Compound & Symmetry & Case & Theory & Adsorption energy of C by HSE06 [eV] \\
\hline
intermetallic IrPt$_{4}$Cu$_{9}$Ga$_{2}$ & Cmmm & (041) facet & the study of adsorption in HSE06 (starting from r2SCAN+rVV10's structures) & 2.78 \\
Zn$_{7}$HfTaO$_{4}$N$_{5}$ & Cc & (010) facet & the study of adsorption in HSE06 (starting from r2SCAN's structures) & 4.18 \\